{"formula": "reaction HCOOH* → HCO* + OH* on Ru(0001) precovered with 1.9 (Cp) per nm²", "case": "surface cell area 1.59 nm²", "xc": "rev-vdW-DF2", "remark": "this method missed its lab check on clean surfaces' barriers; a reactant or product has no intact minimum", "activation barrier from the adsorbed reactant [eV]": 0.03}
{"formula": "gas-phase reaction Ni(dmamp)2 → Ni(dmamp) + dmamp", "case": "dmamp: 1-dimethylamino-2-methyl-2-propoxo", "xc": "a collision-limit estimate on PBE0-D3(BJ)", "remark": "not checked against measurements; a ground state's spin is unsure", "log10 of an upper bound on the high-pressure rate constant in s⁻¹ (200 °C)": -22.6, "log10 of an upper bound on the high-pressure rate constant in s⁻¹ (300 °C)": -14.6, "log10 of an upper bound on the high-pressure rate constant in s⁻¹ (400 °C)": -9.0}
{"formula": "monoclinic ZrO2", "case": "La dopant on a Zr site, charge +2, spin 3/2, about C1 symmetry, nucleus: Zr with 7 O at 2.03 to 2.33 Å, 5.72 Å from the atom with the most spin", "xc": "PBEsol on HSE06 geometries", "remark": "a lower, rearranged state exists; the isotropic part lacks core polarization", "axial ⁹¹Zr hyperfine coupling b (A∥ = a + 2b) [MHz]": -1.53}
{"formula": "amorphous La2O3", "case": "one H2O molecule, at one cell's lowest site, centred 2.51 Å from the nearest atom of the undisturbed glass, closest contact H to O 1.54 Å", "xc": "r2SCAN on r2SCAN+rVV10 geometries", "remark": "not checked against measurements; a learned potential made the glass; for the intact gas, which may also react with the glass", "solution energy (from the free gas, negative if bound) [eV]": -0.74}
{"formula": "AlN", "case": "C dopant on a N site adjacent to a N-site vacancy, charge +3, spin 1/2, about Cs symmetry, nucleus: Al with 2 N at 1.80 Å and 1 C at 1.89 Å, 1.89 Å from the atom with the most spin", "xc": "PBEsol on HSE06 geometries", "quadrupole coupling eQVzz/h of ²⁷Al [MHz]": 30.8, "net spin on the atom (in its Voronoi cell) [electrons]": -0.003}
{"formula": "amorphous SiO2 with 4.1 OH per nm²", "case": "reaction [CHO2]* + Hf(NMe2)4 → NMe2* + [CHO2]Hf(NMe2)3 (Hf(NMe2)4 = tetrakis(dimethylamido)hafnium) at a full inhibitor layer of HCOOH (bound by HCOOH + OH* → CHO2* + H2O; 4.1 per nm²), 1.45 nm² cell", "xc": "optB88-vdW//r2SCAN+rVV10", "remark": "not checked against measurements; an unconfirmed saddle; one patch of a glass that a learned potential made; the slab has a lower form", "transition-state energy (relative to the separated reactants) [eV]": 0.06, "activation barrier (from the adsorbed state) [eV]": 1.13}
{"formula": "bare Mo(110)", "case": "reaction SiPh(OMe)3 → SiPh(OMe)2* + OMe* (SiPh(OMe)3 = trimethoxy(phenyl)silane), 1.12 nm² cell", "xc": "r2SCAN+rVV10", "remark": "this method missed its lab check on barriers; crowded by its periodic images", "activation barrier (from the adsorbed state) [eV]": 0.51, "transition-state energy (relative to the separated reactants) [eV]": -3.98}
{"formula": "interstitial Ni atom in amorphous hydrogenated silicon nitride, a-SiN:H, containing 20 at.% H", "case": "net charge +1, mean of per-cell minimum-energy sites", "xc": "r2SCAN", "remark": "this method missed its lab check; the glass is a bond-switching model", "distance from Ni to its nearest atom [Å]": 1.78}
{"formula": "bare Cu(111)", "case": "reaction [C6H5S]* + Ru(tmm)(CO)3 → [C6H5S]Ru(tmm)(CO)2* + CO (Ru(tmm)(CO)3 = tricarbonyl(trimethylenemethane)ruthenium) at a full inhibitor layer of benzenethiol (bound by PhSH → C6H5S* + ½ H2; 5.4 per nm²), less one molecule per cell,, 1.48 nm² cell", "xc": "r2SCAN+rVV10", "remark": "not checked against measurements; a lower path may exist; from a constrained structure, not a true saddle", "transition-state energy (relative to the separated reactants) [eV]": 4.14, "activation barrier (from the adsorbed state) [eV]": 4.58}
{"formula": "CH2CHCH2O + O → CH2CHCHO + OH reaction with all species adsorbed on Rh(111)", "xc": "harmonic transition-state theory on rev-vdW-DF2", "remark": "this method missed its lab check on barriers", "log10 of the forward rate constant in s⁻¹ (200 °C, per site at unit coverages)": 2.4, "log10 of the forward rate constant in s⁻¹ (300 °C, per site at unit coverages)": 4.3, "log10 of the forward rate constant in s⁻¹ (400 °C, per site at unit coverages)": 5.6, "log10 of the backward rate constant in s⁻¹ (300 °C, per site at unit coverages)": 0.3}
{"formula": "(CH3)3CNH adspecies on the Si termination of Mo3Si(110)", "xc": "rev-vdW-DF2", "shortest bond from adsorbate N to surface Si [Å]": 1.83, "shortest bond from adsorbate N to surface Mo [Å]": 2.35, "longest C-C bond length within the adsorbate [Å]": 1.54, "C-N bond length within the adsorbate [Å]": 1.51}
{"formula": "amorphous ternary oxide containing indium and gallium in a mole ratio of 2 to 1", "case": "O atom (bonded to 4 In; 2.72 Å from the defect) at an O vacancy holding two H (charge +2; as one H on metal and a hydroxyl; the missing O was bonded to 4 In; nearest metals In at 2.1 Å, In at 2.2 Å, In at 2.3 Å, In at 2.6 Å and In at 3.6 Å)", "xc": "HSE06 on r2SCAN geometries", "remark": "such values missed their lab check; a learned potential made the glass", "quadrupole coupling C_Q of ¹⁷O [MHz]": -3.27}
{"formula": "gaseous ZrF3(OH)⁺", "case": "doublet, cation of: trifluoro(hydroxo)zirconium", "xc": "ωB97X-D3(BJ)", "zero-point energy [eV]": 0.456, "lowest harmonic wavenumber [cm-1]": 56, "highest harmonic wavenumber [cm-1]": 3628}
{"formula": "tetragonal Al2Cu", "sg": "I4/mcm", "case": "(0 0 1) surface, outer planes as cut: Cu2/Al4/Cu2/Al4 at depths of 0.0/1.2/2.4/3.7 Å, axes: 6.0 × 6.0 × 4.9 Å", "xc": "rev-vdW-DF2", "remark": "not checked against measurements", "work function [eV]": 4.5}
{"formula": "the gas-phase dissociation ZnH(SiH3)⁺ → Zn(SiH3)⁺ + H", "xc": "ωB97M-V//ωB97X-D3(BJ)", "remark": "not checked against measurements", "dissociation energy at 0 K [eV]": 0.98}
{"formula": "Al(iPr-amd) adsorbed on Co(0001)", "case": "iPr-amd: N,N'-diisopropylacetamidinate", "xc": "rev-vdW-DF2", "net Bader charge on the adsorbate [e]": 0.99, "work function change on adsorption (one adsorbate per 1.33 nm²) [eV]": -1.37, "highest harmonic wavenumber of the adsorbate [cm-1]": 3087}
{"formula": "gas-phase oxidative addition Ir(acac)(CO)2 + N2H4 → Ir(acac)(NH2)2(CO)2", "case": "acac: acetylacetonate", "xc": "transition-state theory with Eckart tunneling on PW6B95-D3(BJ)//ωB97X-D3(BJ)", "remark": "the same calculation in ωB97M-V missed its lab check on rates; spin-contaminated; may be far slower at low pressure", "log10 of the rate constant in cm³ molecule⁻¹ s⁻¹ (100 °C, high-pressure limit)": -42.5, "log10 of the rate constant in cm³ molecule⁻¹ s⁻¹ (200 °C, high-pressure limit)": -36.5, "log10 of the rate constant in cm³ molecule⁻¹ s⁻¹ (300 °C, high-pressure limit)": -32.6, "log10 of the rate constant in cm³ molecule⁻¹ s⁻¹ (400 °C, high-pressure limit)": -29.7}
{"formula": "orthorhombic RuNbB", "sg": "Pmma", "case": "crystal structure from r²SCAN, cell edges b, c, a in order of increasing length", "xc": "PBEsol", "ballistic conductance per area (across the (001) plane) [×10¹⁵ S/m²]": 0.285, "ballistic conductance per area (across the (100) plane) [×10¹⁵ S/m²]": 0.370, "ballistic conductance per area (across the (010) plane) [×10¹⁵ S/m²]": 0.750, "ballistic conductance per area (across the (110) plane) [×10¹⁵ S/m²]": 0.731, "ballistic conductance per area (across the (101) plane) [×10¹⁵ S/m²]": 0.327, "ballistic conductance per area (across the (011) plane) [×10¹⁵ S/m²]": 0.686}
{"formula": "the reaction NH3* + O* → NH2* + OH* on Si-terminated C54-TiSi2(111)", "xc": "optB88-vdW//rev-vdW-DF2", "remark": "not checked against measurements", "reaction energy (each species adsorbed separately) [eV]": 0.25}
{"formula": "GeSi3", "sg": "P-4m2", "case": "interstitial B, an ordered alloy", "xc": "r2SCAN with HSE06 band edges", "remark": "a lower state may be missing; this method missed its lab check on levels", "zero phonon line (hole capture at charge -1) [eV]": 0.72, "relaxation energy (hole capture at charge -1) [eV]": 0.17, "mean phonon energy (hole capture at charge -1) [meV]": 30, "lower bound on the Huang Rhys factor (hole capture at charge -1)": 5.7, "classical barrier to nonradiative capture (hole capture at charge -1) [eV]": 0.45, "emission width at 300 K (hole capture at charge -1) [eV]": 0.23}
{"formula": "gaseous BiPh3", "case": "name: triphenylbismuth", "xc": "ωB97M-V without VV10//ωB97X-D3(BJ)", "dipole moment [D]": 0.19}
{"formula": "monoclinic As2Se3", "sg": "C2/m", "case": "H dopant on a Se site, Wyckoff letter i, multiplicity 4, bonded to 3 As, mean bond length 2.64 Å", "xc": "DD-RSH-CAM", "remark": "this method missed its lab check", "transition level above valence band (+1/-1) [eV]": 0.57, "transition level below conduction band (+1/-1) [eV]": 0.37}
{"formula": "amorphous In-Ga-Zn oxide (In:Ga:Zn = 10:1:1)", "case": "O atom (neighbours In at 2.08 Å (which has 5 O), In at 2.20 Å (5 O), In at 2.27 Å (6 O)), defect-free, quenched sample 1", "xc": "HSE06 ΔSCF on r2SCAN geometries", "remark": "not checked against measurements; a learned potential made the glass", "core-level O 1s binding-energy shift (relative to its element's mean in the defect-free film) [eV]": -0.19}
{"formula": "monoclinic Ga2O3", "sg": "C2/m", "case": "brittle cleavage parallel to the (001) crystallographic plane, β-gallia structure, a > c > b, β = 104°, cleavage between two adjacent oxygen planes separated by 0.71 Å", "xc": "PBEsol on rescaled r2SCAN geometries", "remark": "not checked against measurements", "rigid work of separation (both faces together, unrelaxed) [J/m²]": 4.44, "peak traction (in rigid separation, estimated at r2SCAN's peak opening) [GPa]": 32.0}
{"formula": "clean TiN(100)", "case": "reaction [C2F3O2]* + MoCl5 → Cl* + [C2F3O2]MoCl4* at a full inhibitor layer of CF3COOH (bound by CF3COOH → C2O2F3* + ½ H2; 5.6 per nm²), less one molecule per cell,, supercell area 1.78 nm², p_gas = 10 Pa", "xc": "transition-state theory on rev-vdW-DF2//r2SCAN+rVV10", "remark": "not checked against measurements; from a constrained structure, not a true saddle; the final products' energy is unknown; with estimated vibrations", "log10 of the net rate per site in s⁻¹, ignoring competing reactions (250 °C)": -21.6, "log10 of the net rate per site in s⁻¹, ignoring competing reactions (400 °C)": -17.3, "log10 of the net rate per site in s⁻¹, ignoring competing reactions (550 °C)": -14.5}
{"formula": "InP", "sg": "F-43m", "case": "periodically ordered alloy containing 1 C_P per 8 P lattice sites, In8P7C (F-43m), uncharged cell, stretched in the [111] direction with all other strains free to relax", "xc": "PBEsol", "true tensile stress (at 15% tensile strain) [GPa]": 12.1, "true tensile stress (at 15.6% tensile strain) [GPa]": 12.1, "true tensile stress (at 16.2% tensile strain) [GPa]": 12.0, "true tensile stress (at 16.9% tensile strain) [GPa]": 11.9, "true tensile stress (at 17.5% tensile strain) [GPa]": 11.3}
{"formula": "vapor-phase conversion of ScCl3 and AlH(CH3)2 into ScHCl2 and Al(CH3)2Cl by exchange of ligands", "xc": "collision-limit rate theory on r2SCAN-D4//ωB97X-D3(BJ)", "remark": "not checked against measurements; no saddle was found, and the real rate may be far lower; the pair may be trapped as a complex", "log10 of an upper bound on the rate constant in cm³ molecule⁻¹ s⁻¹ (100 °C, high-pressure limit)": -16.3, "log10 of an upper bound on the rate constant in cm³ molecule⁻¹ s⁻¹ (200 °C, high-pressure limit)": -14.6, "log10 of an upper bound on the rate constant in cm³ molecule⁻¹ s⁻¹ (300 °C, high-pressure limit)": -13.5, "log10 of an upper bound on the rate constant in cm³ molecule⁻¹ s⁻¹ (400 °C, high-pressure limit)": -12.7}
{"formula": "Ru segregant at the Σ11 (113)[1-10] STGB in fcc Ir", "case": "replacing iridium 2.3 Å from the grain-boundary plane, one solute atom for every 0.86 nm²", "xc": "r2SCAN", "remark": "this method missed its lab check", "segregation energy from a substitutional site in bulk Ir (negative if bound) [eV]": -0.01}
{"formula": "Heusler Ga2RhLi", "case": "(110)-oriented single crystal, current in the (110) plane at 90° to [1-10], completely diffuse boundary scattering at the surfaces", "xc": "r2SCAN + a Boltzmann size-effect model", "remark": "not checked against measurements; its bulk resistivity comes from a calculation that missed its lab check", "square-wire resistivity at 295 K (5 nm wide) [μΩ cm]": 33.6, "square-wire resistivity at 295 K (10 nm wide) [μΩ cm]": 24.7, "square-wire resistivity at 295 K (20 nm wide) [μΩ cm]": 20.3}
{"formula": "low-density amorphous structure of InGaZnO4 at 4.75 grams per cubic centimetre", "case": "O atom (bonded to 1 In, 1 Ga and 2 Zn; 2.98 Å from the defect) at an O vacancy holding one H (charge +1; as H on metal; the missing O was bonded to 1 In, 1 Ga and 2 Zn; nearest metals Zn at 1.7 Å, Zn at 1.9 Å, Ga at 2.2 Å, In at 2.5 Å and Zn at 3.1 Å)", "xc": "r2SCAN", "remark": "such values missed their lab check; a learned potential made the glass", "quadrupole coupling C_Q of ¹⁷O [MHz]": 3.04, "field-gradient asymmetry η": 0.44}
{"formula": "amorphous ternary oxide containing indium and gallium in a mole ratio of 3 to 1", "case": "O atom (bonded to 3 In and 1 Ga; 3.33 Å from the defect) at an O vacancy holding one H (charge +1; as H on metal; the missing O was bonded to 3 In and 1 Ga; nearest metals In at 2.0 Å, In at 2.2 Å, In at 2.3 Å, Ga at 2.9 Å and In at 3.7 Å)", "xc": "LAK on r2SCAN geometries", "remark": "such values missed their lab check; a learned potential made the glass; the sign means little, as η is near 1", "quadrupole coupling C_Q of ¹⁷O [MHz]": 1.68}
{"formula": "clean Y2O3(111) surface of the bixbyite phase", "case": "reaction YCl3* + PMe3(g) → YCl3(PMe3)* at a top Y atom (originally bonded to 5 O), 1.94 nm² surface cell", "xc": "HSE06-D3(BJ)//r2SCAN+rVV10", "remark": "not checked against measurements; a state may be metastable", "reaction energy of the ligand's uptake [eV]": -1.01}